Crystal  Space group  Case  Method  Remark  Ionization energy [eV]  lab value
VAgP2O7  P21/c  (1 0 0)-oriented surface, O-terminated, with O and P beneath, from the bulk band edges  DFT-HSE06  -  7.25  -
Ga2AlSb3  I-4m2  (001) surface, ending in half a plane of Ga over Sb and Al, from the bulk band edges  DFT-HSE06  -  4.72  -
strontium calcium oxide Sr2CaO3  P-3m1  (10-11)-oriented surface, terminated by a half layer of Ca, with O beneath, from the bulk band edges  DFT-r2SCAN  -  3.46  -
cadmium zinc telluride CdZnTe2  P-4m2  (1 0 0)-oriented surface, CdTe-terminated, with ZnTe beneath, from the bulk band edges  DFT-HSE06  -  5.59  -
barium titanium nitride Ba5Ti2N6  P-1  (1 0 0)-oriented surface, Ba-terminated, with Ba beneath, from the bulk band edges  DFT-r2SCAN  -  1.80  -
C28H22CuN8O6  P-1  (0 1 0)-oriented surface, H-terminated, with O (out of CHO), H, a half layer of H, H, 2 N, C, CH (out of CHO) and O beneath, from the bulk band edges  DFT-HSE06  -  6.05  -
indium aluminum phosphide InAl3P4  P-43m  (1 1 0)-oriented surface, InAlP2-terminated, with P beneath, from the bulk band edges  DFT-r2SCAN  -  5.77  -
rubidium vanadium oxide RbVO3  Pbcm  (0 1 0)-oriented surface, O-terminated, with Rb beneath, from the bulk band edges  DFT-HSE06  -  7.50  -
InZn2SbO6  R3  (11-20)-oriented surface, terminated by 2 O, with O beneath, from the bulk band edges  DFT-r2SCAN  -  7.63  -
Sr2SeS  P4/mmm  (1 1 0)-oriented surface, Sr2SeS-terminated, with Sr2SeS beneath, from the bulk band edges  r2SCAN+rVV10  -  4.84  -
Li3TaO4  P2/c  (100) surface, ending in half a plane of Li over 2 O, from the bulk band edges  DFT-r2SCAN  -  5.98  -
GdLuO3  Pnma  (100) surface, ending in 2 O over GdO, from the bulk band edges  DFT-r2SCAN  -  5.64  -
GaCuTeS  I212121  (0 1 1)-oriented surface, Cu-terminated, with Te beneath, from the bulk band edges  DFT-HSE06  -  5.29  -
gadolinium aluminum oxide GdAlO3  R-3c  (11-20)-oriented surface, terminated by 2 O, with O beneath, from the bulk band edges  DFT-r2SCAN  -  7.04  -
Cd4OS3  Pmn21  (1 1 0)-oriented surface, CdO-terminated, with Cd beneath, from the bulk band edges  DFT-r2SCAN  -  5.93  -
pyroxene-type GaBiO3  -  (0 1 2)-oriented surface, terminated by 2 O, with BiGa beneath, from the bulk band edges  DFT-HSE06  -  7.02  -
chalcopyrite CuInS2  I-42d  (110) surface, ending in S over CuIn, from the bulk band edges  DFT-HSE06  -  5.80  CuInS2 (I-42d): ionisation energy = 5.05 eV
HgAgPS4  Pc  (1 0 -1)-oriented surface, terminated by a half layer of S, with 2 S beneath, from the bulk band edges  DFT-r2SCAN  -  5.96  -
BaZn2B2O6  P212121  (0 0 1)-oriented surface, terminated by a half layer of O, with Ba, B, O, Zn, 3 O, Zn, BO, BO, Zn, 3 O, Zn, O, B, Ba, 2 O and Ba beneath, from the bulk band edges  DFT-r2SCAN  -  5.63  -
dolomite CaMgC2O6  R-3  (0001)-oriented surface, terminated by a half layer of Mg, with CO3 beneath, from the bulk band edges  DFT-HSE06  -  7.84  -
half-Heusler SnRhTa  -  (3 3 1)-oriented surface, Ta-terminated, with Rh beneath, from the bulk band edges  DFT-r2SCAN  -  4.61  -
barium aluminum selenide BaAl2Se4  P4/nbm  (1 1 0)-oriented surface, terminated by a half layer of Ba, with Se beneath, from the bulk band edges  DFT-HSE06  -  4.64  -
SnBe2GeP4  I-4  (0 0 1)-oriented surface, terminated by a half layer of P, with BeGe beneath, from the bulk band edges  DFT-HSE06  -  5.94  -
W2SeS3  P-6m2  (0001)-oriented surface, S-terminated, with W, S, S, W, S and S beneath, from the bulk band edges  r2SCAN+rVV10  -  5.25  -
La2MoO6  I41/acd  (116) surface, ending in O over 2 O, from the bulk band edges  DFT-r2SCAN  -  6.47  -
barium antimonide Ba3Sb4  Fdd2  (1 3 0)-oriented surface, Sb-terminated, with Sb and 3 Ba beneath, from the bulk band edges  r2SCAN+rVV10  -  3.87  -
calcium vanadium oxide CaV4O9  P4/n  (0 0 1)-oriented surface, Ca-terminated, with 4 O and 4 V beneath, from the bulk band edges  DFT-HSE06  -  5.37  -
Wadsley–Roth Nb9O25P  I-4  (1 0 0)-oriented surface, terminated by a half layer of O, with NbO2 beneath, from the bulk band edges  DFT-HSE06  -  8.43  -
holmium zinc sulfide Ho2ZnS4  Pnma  (0 0 1)-oriented surface, Zn-terminated, with a half layer of S, S and 4 Ho beneath, from the bulk band edges  DFT-HSE06  4f levels left out  6.70  -
silver oxide AgO  P21/c  (1 1 1)-oriented surface, O-terminated, with 2 Ag beneath, from the bulk band edges  DFT-HSE06  -  6.78  -
Ca4ZrTi3Si4O20  P-1  (01-1) surface, ending in O over O and Ca2Si2O2, from the bulk band edges  DFT-r2SCAN  -  7.95  -
silver cobalt fluoride AgCoF3  R-3c  (01-12)-oriented surface, AgF-terminated, with F beneath, from the bulk band edges  DFT-HSE06  -  6.62  -